DFT results

## Zr6NiIn2 (P-62m, No. 189)
SevenNet-l3i5 (machine-learned potential) results
volume: 21.8 Å³ per atom

## MoRu4Co (R3, No. 146), +0.8% biaxial strain in the (0001) plane
LDA results
density of states within about 0.2 eV of the Fermi level: 1.210 states/eV per atom

## CoCuAl2 (Pmc2_1, No. 26)
r2SCAN results
electron-phonon coupling constant λ: 0.348
electrons' mean free path at 300 K: 8.761 nm

## YNi (Pm-3m, No. 221)
MS-B86bl results
density of states within about 0.2 eV of the Fermi level: 0.677 states/eV per atom
mean Fermi velocity: 6.160 10⁵ m/s
Drude plasma energy (mean over directions): 6.030 eV
resistivity times mean free path, ρλ (mean over directions): 8.487 10⁻¹⁶ Ω m²

## Ti6VMoC4 (R3m, No. 160)
PBEsol results
density of states within about 0.4 eV of the Fermi level: 0.748 states/eV per atom
shear modulus (Hill average): 52.02 GPa
Young's modulus (Hill average): 141.5 GPa
elastic constant C11: 299.6 GPa
elastic constant C12: 130.2 GPa
elastic constant C13: 89.55 GPa

## ordered Cd0.5Zn0.5Al2O4 (R3m, No. 160)
PBEsol results
elastic constant C33: 330.9 GPa
elastic constant C44: 55.60 GPa
Poisson's ratio (Hill average): 0.331
longitudinal speed of sound in a polycrystal: 7.649 km/s
transverse speed of sound in a polycrystal: 3.841 km/s
elastic Debye temperature: 593.5 K

## K2MgHfTe4 (I-42m, No. 121)
B3PW91 results
volume: 35.8 Å³ per atom

## CuCdAlSe3 (Cm), on the lattice of CuCdAlS3
DD-r2SCANH+SOC results
computed band gap: 2.18 eV